transition-state theory on r2SCAN+rVV10 run on Sn monomer at an A step (square microfacet) on Ir(111) (remark: this method missed its lab check on barriers) finished: single-path hop rate of a step-attached adatom along the step foot at 25 °C = 150 s⁻¹, single-path hop rate of a step-attached adatom along the step foot at 100 °C = 18000 s⁻¹, single-path hop rate of a step-attached adatom along the step foot at 250 °C = 4.4e+06 s⁻¹, single-path hop rate of a step-attached adatom along the step foot at 400 °C = 9.1e+07 s⁻¹